low-density a-InGaZnO<sub>4</sub> (ρ = 5.24 g/cm³), In atom (bonded to 4 O at 2.01 to 2.11 Å), defect-free, melt-quenched sample 4 / HSE06 on r2SCAN geometries (remark: such values missed their lab check, which had only other elements; a learned potential made the glass; the sign means little, as η is near 1) / quadrupole coupling C_Q of ¹¹⁵In 307 MHz